Calculated properties

Crystal  System  Method  Remark  Reaction barrier referenced to the separately adsorbed reactants [eV]
step H₂* + F* → HF* + H* on Mo(110) with a preadsorbed F coverage of 10.7 nm⁻²  1.12 nm² of surface per periodic cell  optB88-vdW//rev-vdW-DF2  the same calculation in rev-vdW-DF2 missed its lab check on clean surfaces' barriers; an adsorbed state may be short-lived; the layer rearranges into a higher form than its reference, and a lower one may exist; the layer has a lower arrangement that the search missed  1.07
the reaction RuCp2* + O* → Ru(Cp)* + cyclo[CH(O)CHCHCHCH]* on Ru(10-11)  -  r²SCAN+rVV10//rev-vdW-DF2  the same calculation in rev-vdW-DF2 missed its lab check; the path may rise further; only an estimate, as no saddle converged  1.24
*H₂O + *I → *HI + *OH on Rh(111)  -  r²SCAN+rVV10//rev-vdW-DF2  the same calculation in rev-vdW-DF2 missed its lab check; the slab's lower magnetic state isn't used; the top lies below the separated reactants or products  2.08